First-principles data

[r2SCAN meta-GGA] diffusion of the pair of substitutional C and a vacancy on Si sites along the (113) twin boundary in C54 TiSi2, a < b < c (remark: not checked against measurements; may depend on the cell's width): energy change on moving the defect from bulk TiSi2 to the boundary (negative if energetically favourable) = -2.58 eV